Computed values

corundum (Al2O3), Tc substitutional on Al, charge +1, spin 3/2, about C3 symmetry, nucleus: O with 3 Al at 1.88 to 2.05 Å and 1 Tc at 2.00 Å, 2.0 Å from the atom with the most spin, mean of 3 alike
functional: HSE06 hybrid DFT
principal ¹⁷O hyperfine value (smallest in size): -1.67 MHz
principal ¹⁷O hyperfine value (middle in size): 3.12 MHz
principal ¹⁷O hyperfine value (largest in size): -4.53 MHz
core-polarization part of the isotropic ¹⁷O hyperfine coupling: 1.71 MHz

HfO2 [Pca21], pair made of a N substitutional on O and a Ti substitutional on Hf, charge 0, spin 1/2, on the O site with 3 Hf at a mean 2.10 Å, about C1 symmetry, nucleus: O with 3 Hf at 2.11 to 2.21 Å and 1 Ti at 2.28 Å, 2.68 Å from the atom with the most spin
functional: HSE06 hybrid DFT
remark: this charge is never the stable one; the electron may be partly the host's own
principal ¹⁷O hyperfine value (smallest in size): -12.4 MHz
principal ¹⁷O hyperfine value (middle in size): -12.6 MHz
principal ¹⁷O hyperfine value (largest in size): -30.8 MHz
core-polarization part of the isotropic ¹⁷O hyperfine coupling: 4.72 MHz

alpha-quartz SiO2 [P3221], pair made of a Hf substitutional on Si and a native O interstitial, charge +2, spin 1, about C1 symmetry, nucleus: O with 1 O at 1.22 Å, part of the defect and with the most spin
functional: HSE06 hybrid DFT
principal ¹⁷O hyperfine value (smallest in size): 72.8 MHz
principal ¹⁷O hyperfine value (middle in size): -87.2 MHz
principal ¹⁷O hyperfine value (largest in size): -104 MHz
core-polarization part of the isotropic ¹⁷O hyperfine coupling: 91.4 MHz